{"formula": "MgI2", "case": "nanosheet", "xc": "r²SCAN", "remark": "without LO-TO splitting", "maximum zone-center phonon frequency (no LO-TO splitting) [cm⁻¹]": 287}
{"formula": "rhombohedral ordered Hg0.5Zn0.5Se", "sg": "R3m", "case": "biaxially strained by -2% in the (0001) plane", "xc": "PET-OMat-S (machine-learned potential)", "min. optical phonon freq. at Γ (imag. as negative) [cm⁻¹]": 32.87}
{"formula": "monoclinic SnSiGe2O8", "sg": "C2/m", "case": "C2/m configuration, 33% heteroatomic pairs", "xc": "r²SCAN", "atomic volume [Å³ per atom]": 9.7}
{"formula": "cubic ordered AlAs0.25P0.75", "sg": "P-43m", "xc": "PET-OMAD-S (machine-learned potential)", "min. optical phonon freq. at Γ (imag. as negative) [cm⁻¹]": 107.3}